r2SCAN+rVV10 gives orthorhombic Pca2₁ HfO2 with Zr on 75% of cation sites, the dopants ordered in consecutive neighbouring cation planes perpendicular to the polar phase's b axis (polarization flipped uniformly in a stress-free Zr24Hf8O64 cell, polar layers and nonpolar spacers trading roles) (remark: another path to the same state is lower) a volume per cation site (at the transition state) of 36.08 Å³ and a computed band gap (at the transition state) of 5.18 eV.
r2SCAN+rVV10 predicts that Pca2₁ HfO2 with 6.25% Ce on the cation sites (ε = -2% (biaxial), (111) film, Hf30Ce2O64 SQS supercell, uniform P reversal, spacer and polar layers trading places) has a volume per cation site (at the transition state) of 33.63 Å³ and a computed band gap (at the transition state) of 2.64 eV.
r2SCAN+rVV10 predicts that vacancy-compensated Ba-doped Pca2₁ ZrO2, Ba on 3.12% of cation sites and vacancies on 1.56% of O sites (film orientation (001), +1% biaxial strain, single quasi-random Zr31BaO63 supercell, lowest unconstrained path located for switching 32 formula units) has a volume per cation site (at the transition state) of 34.98 Å³ and a computed band gap (at the transition state) of 4.04 eV.
r2SCAN+rVV10 gives vacancy-compensated Y-doped Pca2₁ ZrO2, Y on 6.25% of cation sites and vacancies on 1.56% of O sites (in-plane lattice fixed to the polar phase's (001) plane at +1% biaxial strain, most stable orientation of this phase, one Zr30Y2O63 special quasirandom structure) a volume per cation site of 34.54 Å³ and a mean in-plane stress (positive if tensile) of 2.3 GPa.
r2SCAN+rVV10 gives Pca2₁ ZrO2 with 6.25% Ge on the cation sites (σ = 0, Zr30Ge2O64 SQS (one configuration), homogeneous P reversal through Pbcm, O anions traversing the metal planes) a volume per cation site (at the transition state) of 32.69 Å³ and a computed band gap (at the transition state) of 4.06 eV.
r2SCAN+rVV10 gives vacancy-compensated Pb-doped Pca2₁ HfO2, Pb on 6.25% of cation sites and vacancies on 3.12% of O sites (mechanically free, single SQS configuration Hf30Pb2O62, uniform polarization flip, spacer layers turn polar and polar layers turn into spacers) a volume per cation site (at the transition state) of 33.77 Å³ and a computed band gap (at the transition state) of 3.61 eV.
r2SCAN+rVV10 predicts that vacancy-compensated Ba-doped Pca2₁ HfO2, Ba on 3.12% of cation sites and vacancies on 1.56% of O sites (in-plane lattice fixed to the polar phase's (111) plane at -2% biaxial strain, most stable orientation of this phase, one Hf31BaO63 special quasirandom structure) has a volume per cation site of 32.60 Å³ and a mean in-plane stress (positive if tensile) of -8.7 GPa.
r2SCAN+rVV10 predicts that HfO2:Y,Sc (Pbcn, cation fractions 3.12% Y and 3.12% Sc, compensating V_O on 1.56% of O sites) (relaxed lattice parameters and positions (zero stress), one Hf30YScO63 SQS, no configurational averaging) has a volume per cation site of 36.33 Å³.
r2SCAN+rVV10 predicts that vacancy-compensated Ga-doped Pca2₁ ZrO2, Ga on 6.25% of cation sites and vacancies on 1.56% of O sites ((111) epitaxial film, +2% biaxial strain, alloy modeled by one Zr30Ga2O63 SQS) has a volume per cation site of 34.37 Å³, a mean polar displacement of the anions from their fluorite sites of 0.216 Å and a mean in-plane stress (positive if tensile) of 4.6 GPa.
r2SCAN+rVV10 gives tetragonal (P42/nmc) ZrO2 with S on 6.25% of the anion sites (Zr32O60S4 periodic cell, no epitaxial constraint, relaxed lattice) (remark: the tetragonal cell is distorted, and is tetragonal only on average) a volume per cation site of 35.65 Å³.
r2SCAN+rVV10 predicts that antipolar orthorhombic (Pbca) ZrO2 with Ta on 12.5% of the cation sites and compensating vacancies on 3.12% of the cation sites (stress-free, one quasi-random Zr27Ta4O64 cell) has a volume per cation site of 33.22 Å³.
r2SCAN+rVV10 gives rock salt Al0.67Sc0.33N with Ti on 12.5% of the cation sites and compensating vacancies on 4.17% of the cation sites (stress-free, one quasi-random Al24Sc16Ti6N48 cell) a volume per cation site of 19.07 Å³.
r2SCAN+rVV10 gives rock salt GaN with Mg on 12.5% of the cation sites and Si on 12.5% of the cation sites (stress-free, one quasi-random Ga36Mg6Si6N48 cell) a volume per cation site of 18.36 Å³.
r2SCAN+rVV10 gives La/Ta co-substituted Pca2₁ HfO2 (La on 12.5% of cation sites, Ta on 12.5% of cation sites) (mechanically free, single SQS configuration Hf24La4Ta4O64, uniform polarization flip, spacer layers turn polar and polar layers turn into spacers) (remark: the polar phase is strongly distorted) a volume per cation site (at the transition state) of 36.51 Å³ and a computed band gap (at the transition state) of 4.51 eV.
r2SCAN+rVV10 predicts that vacancy-compensated Ba-doped Pca2₁ Hf0.5Zr0.5O2, Ba on 3.12% of cation sites and vacancies on 1.56% of O sites ((001) epitaxial film, -1% biaxial strain, alloy modeled by one Zr16Hf15BaO63 SQS) has a volume per cation site of 33.37 Å³, a mean polar displacement of the anions from their fluorite sites of 0.299 Å and a mean in-plane stress (positive if tensile) of -4.5 GPa.
r2SCAN+rVV10 predicts that tetragonal (P42/nmc) HfO2:La with La at a cation-site fraction of 6.25% and compensating V_O at an O-site fraction of 1.56% (in-plane lattice fixed to the polar phase's (111) plane at +1% biaxial strain, most stable orientation of this phase, one Hf30La2O63 special quasirandom structure) (remark: the tetragonal cell is distorted, and is tetragonal only on average) has a volume per cation site of 33.99 Å³ and a mean in-plane stress (positive if tensile) of 1.6 GPa.